First-principles data

reaction Ru(MeCp)2(g) + 5/2 (CH3)3CNH2(g) → Ru(s) + 39/4 C2H4(g) + 5/2 HCN(g); ωB97M-V with measured sublimation enthalpies (remark: this method missed its lab check); enthalpy of reaction at 298 K 10.46 eV
the reaction MoF5(g) + 5/3 NH3(g) → Mo(s) + 5/6 N2(g) + 5 HF(g); ωB97M(2) with measured sublimation enthalpies (remark: the same calculation in ωB97M-V missed its lab check); enthalpy of reaction at 298 K 0.41 eV
reaction Ir(EtCp)(cod)(g) + 9/2 H2(g) → Ir(s) + 15/2 C2H4(g), cod: 1,5-cyclooctadiene; ωB97M-V with measured sublimation enthalpies (remark: this method missed its lab check); enthalpy of reaction at 298 K 2.42 eV
reaction WO2Cl2(g) + 5/2 Si2H6(g) → WSi2(s) + SiCl2(g) + 2 SiO(g) + 15/2 H2(g); ωB97M-V with measured sublimation enthalpies and rev-vdW-DF2's formation energy of the solid (remark: this method missed its lab check); enthalpy of reaction at 298 K 0.43 eV
reaction 2 Ru(dmbd)(CO)3(g) + 3 SiH3CH3(g) → Ru2Si3(s) + 15/2 C2H2(g) + 6 CO(g) + 23/2 H2(g), dmbd: 2,3-dimethylbutadiene; ωB97M(2) with measured sublimation enthalpies and rev-vdW-DF2's formation energy of the solid (remark: the same calculation in ωB97M-V missed its lab check); enthalpy of reaction at 298 K 20.29 eV
reaction Ru(Me-amd)2(CO)2(g) + 3 [AlH(CH3)2]2(g) → RuAl6(s) + 2 CH3CHNCH3(g) + CH2NH(g) + HCN(g) + 2 CO(g) + 3 H2(g) + 12 CH3(g), Me-amd: N,N'-dimethylacetamidinate; ωB97M-V with measured sublimation enthalpies and rev-vdW-DF2's formation energy of the solid (remark: this method missed its lab check); enthalpy of reaction at 298 K 24.05 eV
reaction MoOCl4(g) + 5 SiH4(g) → MoSi2(s) + 2 SiCl2(g) + SiO(g) + 10 H2(g); ωB97M(2) with measured sublimation enthalpies and rev-vdW-DF2's formation energy of the solid (remark: the same calculation in ωB97M-V missed its lab check); enthalpy of reaction at 298 K -1.03 eV
the reaction 3 Rh(CH2CHCH2)3(g) + 4/3 Si3H8(g) → Rh3Si4(s) + 9 CH3CHCH2(g) + 5/6 H2(g); CCSD(T) with measured sublimation enthalpies and rev-vdW-DF2's formation energy of the solid; enthalpy of reaction at 298 K -12.21 eV
the reaction 1/2 Al(CH3)3(g) + 1/2 [RhCl3]2(g) → Rh(s) + 1/2 AlCl3(g) + 3/2 CH3Cl(g); ωB97M-V with measured sublimation enthalpies (remark: this method missed its lab check); enthalpy of reaction at 298 K -3.67 eV
reaction Co(iPr-dad)2(g) + 2 SiH2Cl2(g) → CoSi2(s) + 2 CH3CH(CH3)NCCHNC(CH3)CH3(g) + 2 H2(g) + 4 HCl(g), iPr-dad: 1,4-diisopropyl-1,4-diazabutadiene; ωB97M(2) with measured sublimation enthalpies and rev-vdW-DF2's formation energy of the solid (remark: the same calculation in ωB97M-V missed its lab check); enthalpy of reaction at 298 K 5.22 eV
the reaction Ru(C6H6)(chd)(g) + AlCl3(g) + 1/2 H2(g) → RuAl(s) + 2 C6H6(g) + 3 HCl(g), chd: 1,3-cyclohexadiene; CCSD(T) with measured sublimation enthalpies and rev-vdW-DF2's formation energy of the solid; enthalpy of reaction at 298 K 1.06 eV
overall reaction TiI₄(g) + 8 SiH₃Cl(g) = TiSi₂(s) + 4 SiCl₂(g) + 2 SiI₂(g) + 12 H₂(g); ωB97M-V with measured sublimation enthalpies and rev-vdW-DF2's formation energy of the solid (remark: this method missed its lab check); enthalpy of reaction at 298 K 6.89 eV